## C4H2Cl2N2S [#14]
r²SCAN+rVV10 results
mean Bader charge on carbon atoms: 0.42 e
mean Bader charge on hydrogen atoms: 0.10 e
mean Bader charge on nitrogen atoms: -1.40 e
mean Bader charge on sulfur atoms: 1.28 e
mean Bader charge on chlorine atoms: -0.20 e

## Sr5Ag2Bi5 [C2/m]
r²SCAN+rVV10 results
mean Bader charge on strontium atoms: 1.39 e
mean Bader charge on silver atoms: -0.45 e
mean Bader charge on bismuth atoms: -1.20 e

## CuNi4InSe8 [F-43m]
r2SCAN results
mean Bader charge on copper atoms: 0.46 e
mean Bader charge on nickel atoms: 0.63 e
mean Bader charge on indium atoms: 1.08 e
mean Bader charge on selenium atoms: -0.51 e

## CuMg14NiO16 [#47]
r²SCAN+U results
mean Bader charge on copper atoms: 1.16 e
mean Bader charge on magnesium atoms: 1.74 e
mean Bader charge on nickel atoms: 1.24 e
mean Bader charge on oxygen atoms: -1.68 e

## TaCoP2 [#62]
r2SCAN results
mean Bader charge on tantalum atoms: 1.48 e
mean Bader charge on cobalt atoms: 0.10 e
mean Bader charge on phosphorus atoms: -0.79 e

## Zr3MoRh2 [P-3m1]
r2SCAN results
mean Bader charge on zirconium atoms: 1.43 e
mean Bader charge on molybdenum atoms: -1.04 e
mean Bader charge on rhodium atoms: -1.63 e

## Y3Zn2 [#127]
r2SCAN results
mean Bader charge on yttrium atoms: 1.26 e
mean Bader charge on zinc atoms: -1.88 e

## TiTa2Ir9 [#123]
r2SCAN results
mean Bader charge on titanium atoms: 1.65 e
mean Bader charge on tantalum atoms: 1.79 e
mean Bader charge on iridium atoms: -0.58 e

## C4H10N2O2 [#62]
r²SCAN+rVV10 results
mean Bader charge on carbon atoms: 0.74 e
mean Bader charge on hydrogen atoms: 0.24 e
mean Bader charge on oxygen atoms: -1.29 e
mean Bader charge on nitrogen atoms: -1.39 e

## PdInGa4 [I4/mcm]
r2SCAN results
mean Bader charge on palladium atoms: -0.85 e
mean Bader charge on indium atoms: 0.36 e
mean Bader charge on gallium atoms: 0.12 e

## Ni7Ge [#225]
r2SCAN results
mean Bader charge on nickel atoms: -0.03 e
mean Bader charge on germanium atoms: 0.20 e

## Ir3S8 [R-3]
r2SCAN results
mean Bader charge on iridium atoms: 0.60 e
mean Bader charge on sulfur atoms: -0.23 e